Si4Ti2VW (No. 25) by DFT-PBEsol -> resistivity at 300 K 20.7 μΩ cm
FePb (No. 65) by DFT-HSE06 -> theoretical band gap 0.00 eV
Fe2Zn3 (P-3m1) by DFT-r2SCAN -> theoretical band gap 0.00 eV
GeSiC2 (R3m), +0.5% uniaxial strain along [0001] by B3LYP -> theoretical band gap 1.81 eV
Ag2Cu2Se4Ti (No. 121) by DFT-r2SCAN -> hole mass (harmonic mean over directions) 0.821 m_e
PPbSr (No. 129), pressure: 4.5 GPa by N12 -> volume 26.7 Å³ per atom
Hf3N3Ta (No. 160) by DFT-PBEsol (remark: without LO-TO splitting) -> highest zone-center phonon frequency 584 cm⁻¹
BaP2S8Ti (No. 147), biaxially strained by +1.5% in the (0001) plane by DD-RSH-CAM -> theoretical smallest direct gap 1.923 eV
HfSeTe (No. 12) by SCAN+rVV10 -> density of states within about 0.2 eV of the Fermi level 0.073 states/eV per atom
MgZn3Se4 (Amm2) by DFT-PBEsol -> longitudinal speed of sound in a polycrystal 3.834 km/s, transverse speed of sound in a polycrystal 1.442 km/s, elastic Debye temperature 167.8 K
Al5Ir (No. 47), biaxially strained by +2.4% in the (010) plane by HISS -> theoretical band gap 0.00 eV
CaMg3N4Rh4 (No. 121) by DFT-r2SCAN -> volume 13.9 Å³ per atom